DFT results

Crystal  Symmetry  Method  Debye temperature ΘD from the average sound velocity [K]
Zr₂ZnN  R3̄m, No. 166  PBEsol  388.5